Computed values

According to PBEsol, with the gap widened to HSE06's, 4H-PbI2 (carriers: holes) has a high-frequency dielectric constant with the band gap corrected to the HSE06 value of 5.5 and an ε_static (Eg widened to the HSE06 value) of 17.8.
At the PBEsol, with the gap widened to HSE06's level, cubic RaLiH3 (Pm-3m, cubic) (carriers: holes) shows a high-frequency dielectric constant with the band gap corrected to the HSE06 value of 4.4 and an ε_static (Eg widened to the HSE06 value) of 13.6.